Calculated properties

PbMn2O6 in No. 162 was studied in r2SCAN, where its formation energy equals -1.69 eV/atom.

Within r2SCAN+rVV10, NaSbP2S6 in No. 4 is found to have a formation energy of -0.53 eV/atom.

Within r2SCAN, MgSn2O3 in No. 63 is found to have a formation energy of -1.81 eV/atom.

Sr2MnWO6 in No. 14 was studied in r2SCAN+U, where its formation energy equals -2.79 eV/atom.